Calculated properties

We ran G0W0 from r2SCAN on ReHfSi (No. 189) and found that its excited-electron lifetime at 2 eV from one-shot GW is 14.2 fs, its mean free path for inelastic scattering of 2 eV electrons at the G0W0 level is 3.2 nm, its mean free path for inelastic scattering of 5 eV electrons at the G0W0 level is 1.3 nm, its G0W0 quasiparticle lifetime of holes 2 eV below the Fermi level is 8.0 fs and its G0W0 hole inelastic mean free path at 2 eV is 1.7 nm.

When the (320) surface of CdBeS2 (Pna21) is calculated with r2SCAN+rVV10, the surface energy γ is 0.63 J/m^2.

When Nb2RuAl3 (P63/mmc) is calculated with DFT-r2SCAN, the ρ(300 K) is 46.9 uOhm cm.

When Ga$_{2}$Ca$_{3}$N$_{4}$(110) (No. 15) is calculated with DFT-r2SCAN, the surface energy γ is 1.22 J/m^2.

When V$_{2}$OF$_{5}$ (No. 1) is calculated with DFT-r2SCAN, the modulus of rigidity is 44 GPa and the elastic modulus is 88 GPa.

When Pt$_{2}$KGe$_{2}$ (No. 139) is calculated with DFT-r2SCAN, the net spin moment is 0.00 μB per atom.

When the (112) surface of GdIrSi3 (I4mm) is calculated with DFT-r2SCAN, the surface energy γ is 1.42 J/m^2.

When TmOF (No. 14) is calculated with DFT-HSE06 (remark: 4f levels left out), the theoretical minimum direct band gap is 6.78 eV.

When the (001) surface of AgAl3As2Se2 (P-4m2) is calculated with DFT-r2SCAN (remark: may be polar), the surface energy γ is 0.99 J/m^2.

When La$_{2}$Si$_{3}$O$_{9}$ (No. 2) is calculated with r2SCAN0, the ε$_{s}$ is 7.9.

When CoLaSb$_{2}$ (No. 129) is calculated with r2SCAN+DMFT at 600 K with no U on the anions and a fixed double counting, the DMFT-calculated visible light transmission (VLT) through a 10 nm metal layer is 37 %, the E$_{g}$ from paramagnetic DMFT optics is 0.0 eV, the ratio of DMFT to DFT optical spectral weight up to 0.5 eV is 101 %, the optical absorption coefficient α at λ = 5000 nm (DMFT) is 35.8 per μm, the DMFT-calculated reflectivity R at λ = 5000 nm is 86 % and the flat-surface solar absorptivity calculated by DMFT is 43.4 %.

When Cd$_{2}$CaTe$_{3}$ (No. 9) is calculated with r2SCAN+rVV10, the largest principal value of the r2SCAN BTE lattice thermal conductivity tensor at 300 K is 0.94 W/m-K.

We ran r2SCAN+rVV10 on CdSn2Bi2 (I4/mmm) and found that its net spin moment is 0.00 μB per atom.

When Mg2Ga2S5 (P-3m1) is calculated with vdW-DF3-opt2, the net spin moment is 0.00 μB per atom.

When Bi3Se4Br (C2/m) is calculated with r2SCAN+rVV10, the net spin moment is 0.00 μB per atom.

We ran DFT-r2SCAN on SnInO$_{3}$ (No. 162) and found that its bulk modulus B is 99 GPa.